First-principles data

Within PBE0-D3(BJ)/SMD//B3LYP-D4, the aqueous cleavage of the Ge-O bond of Ge(OH)F2-OGe(OH)3 (a cluster model of GeO2) by HF (3 further explicit waters, etchant at 1 mol/L, associative path) (remark: this method missed its lab check) is found to have a G$_{rel}$ of the reactant complex (RC) at 25 °C, with the infinitely separated reactants set to zero of 12.6 kJ mol⁻¹, a G(first intermediate, adduct) − G(separated reactants) at 25 °C of -16.1 kJ mol⁻¹, a G$_{rel}$(TS2) at 25 °C (Ge–O bond making, isolated reactants = 0) of 16.9 kJ mol⁻¹, a ΔG of the second intermediate vs. separated reactants (adduct, 25 °C) of -9.1 kJ mol⁻¹, a Gibbs energy ΔG at 25 °C of the third intermediate (an adduct) referenced to infinitely separated reactants of -1.0 kJ mol⁻¹ and a Gibbs free energy of the fourth intermediate (adduct) relative to the separated reactants at 25 °C of 3.6 kJ mol⁻¹. the loss of one H atom from adsorbed SiHI to the Cu(111) surface, leaving SiI* and H* was studied in harmonic transition-state theory on optB88-vdW//rev-vdW-DF2 (remark: the same calculation in rev-vdW-DF2 missed its lab check on barriers), where its lg(k$_{fwd}$/s⁻¹) at 200 °C equals 8.4, its lg(k$_{fwd}$/s⁻¹) at 300 °C equals 9.2, its lg(k$_{fwd}$/s⁻¹) at 400 °C equals 9.7 and its lg(k$_{rev}$/s⁻¹) at 300 °C, site-normalised, unit coverages equals 10.5. Within HSE06 on r2SCAN geometries, an O atom (bonded to 2 Ga and 1 Zn; to 1 In, 1 Ga and 1 Zn without the defect; 2.76 Å from the defect) at interstitial H (charge -1; as a hydroxyl; nearest metals Zn at 2.3 Å, Ga at 2.3 Å, In at 2.6 Å, Ga at 2.7 Å and Ga at 3.2 Å) in InGaZnO$_4$ with an amorphous structure (remark: such values missed their lab check; a learned potential made the glass; it may ionize in a larger cell; metals trap two of the electrons, and in HSE06 such forms are almost never as stable as charge +1; includes a lasting rearrangement of the glass) is found to have a nuclear quadrupole coupling constant C_Q of ¹⁷O of 4.86 MHz. A Cl atom (in Cl3Hf; bonded to Hf, and to Zn of the surface) of reacted HfCl4 (split into Cl3Hf (on F, O and Zn) and Cl (on Zn)) on fluorinated wurtzite ZnO(10-10), with 11.9 F per nm² (surface coverage 0.75 nm⁻²) was studied in HSE06 ΔSCF on r2SCAN+rVV10 geometries (remark: not checked against measurements; the surface is metastable, as it has a lower form; other products may be lower), where its ΔE$_B$(Cl 2p3/2) relative to Hf-bonded Cl in HfCl$_4$ gas equals -0.14 eV. The reaction O-[C5H13O2Si]* + HfCp(NMe2)3 → O-Hf(C5H5)(NMe2)2* + [C5H13O2Si]NMe2* (HfCp(NMe2)3 = (cyclopentadienyl)tris(dimethylamido)hafnium) at a full inhibitor layer of trimethoxy(propyl)silane (bound by Si(nPr)(OMe)3 + H* → SiC5H13O2* + CH4O; 2.5 per nm²), less one molecule per cell, on amorphous HfO2 with 6.7 OH per nm² (1.19 nm² cell, gas at 10 Pa) was studied in transition-state theory on rev-vdW-DF2//r2SCAN+rVV10 (remark: not checked against measurements; a higher saddle may lie on the way; an unconfirmed saddle; one patch of a glass that a learned potential made; with estimated vibrations), where its decadic logarithm of the rate coefficient in s⁻¹ for reaction out of the adsorbed state at 250 °C equals -10.5. cleavage of hydrogen from surface-bound SiHCl$_2$, with SiCl$_2$ and H both staying adsorbed, on tetragonal WSi$_2$(112) terminated by silicon was studied in optB88-vdW//rev-vdW-DF2 (remark: not checked against measurements), where its surface reaction energy ΔE, each adsorbate in its own cell equals -0.25 eV. Within ωB97X-D3(BJ), gaseous Ti(OH) (name: hydroxotitanium) (remark: a ground state's spin is unsure) is found to have a harmonic frequency ω_1 (of 3 modes, lowest first) of 357 cm-1, a harmonic frequency ω_2 (of 3 modes, lowest first) of 689 cm-1 and a harmonic frequency ω_3 (of 3 modes, lowest first) of 3955 cm-1. the gas-phase reaction GaH2(SH) → GaH + H2S was studied in ωB97M-V//PBE0-D3(BJ) (remark: not checked against measurements), where its ΔH(298 K) of reaction equals 150.4 kJ mol⁻¹, its ΔG (298 K, 1 bar) equals 112 kJ mol⁻¹, its ΔG (500 K, 1 bar) equals 87 kJ mol⁻¹ and its ΔG (700 K, 1 bar) equals 62 kJ mol⁻¹.